cubic BaMg (No. 221) / r²SCAN / elastic constant (C11): 23.7 GPa / elastic constant (C12): 13.1 GPa / elastic constant (C44): 17.8 GPa
cubic TiCrRhAl (No. 216) / r²SCAN / formation energy: -0.59 eV/atom
monoclinic SrMg3TiN4 (No. 8) / r²SCAN / volume: 13.4 Å³/atom
triclinic MgV2O4 (No. 1) / r2SCAN+U / electron density of states mass: 16 m_e / effective density of conduction states at 300 K: 1.6e+21 per cm³ / distance to the next conduction band of its spin: 0.01 eV / hole mass: 7.2 m_e / hole density of states mass: 5.4 m_e / effective density of valence states at 300 K: 3.1e+20 per cm³
LaYPd5Si2 (P4/mmm) / r²SCAN / reflectance (450 nm): 52 % / reflectance (550 nm): 63 % / reflectance (633 nm): 61 % / reflectance (650 nm): 60 %
triclinic Sr4Hf3SnO12 (No. 2) / r²SCAN / shear modulus: 94.0 GPa / Young's modulus: 237 GPa / Poisson ratio: 0.26 / density: 7.33 g/cm³ / hydrostatic bulk modulus: 167 GPa / universal anisotropy index: 0.02
triclinic MoRh4Pt4 (No. 1) / r²SCAN / nearest neighbours (Mo–Rh): 2.65 Å / nearest neighbours (Rh–Pt): 2.67 Å
orthorhombic PdAu2Bi (No. 59) / r²SCAN / elastic constant (C44): 15.2 GPa / elastic constant (C55): 31.2 GPa / elastic constant (C66): 25.1 GPa